{"compound": "the Σ29 (730)[001] symmetric tilt grain boundary in diamond-cubic Si", "method": "r²SCAN", "distance of closest approach between Si atoms [Å]": 2.30}